Computed values

| compound | symmetry | functional | result |
|---|---|---|---|
| Mn4Pd9O26 | C2/m | r2SCAN+U | net magnetization 0.00 μB/atom |
| Cr2TiO5 | Cc | r2SCAN+rVV10 | highest magnetic moment on any atom 2.35 μB; magnetisation μ_0M 0.00 T; energy change from FM to the most stable non-FM ordering -25 meV per magnetic atom |
| Cs2BaBr4 | P-4 | r2SCAN+rVV10 | V/N 38.6 Å³/atom |
| PtSnS | Pca21 | HSE06 hybrid DFT | calculated bandgap 1.04 eV |
| AgHgTeCl | P4/nmm | r2SCAN+rVV10 | crystal density 6.43 g/cm³; E_hull (compound itself excluded from the hull) 126 meV atom⁻¹; energy of cohesion 2.26 eV atom⁻¹ |
| Sr2CoO3Br | P21/m | r2SCAN+U+rVV10 | net magnetization 0.00 μB/atom |
| Sc2SiI | P6_3/mmc | r2SCAN meta-GGA | E_f -0.90 eV atom⁻¹ |
| Cs3Na2SiAs3 | C2/m | DFT (PBE) | calculated bandgap 0.69 eV |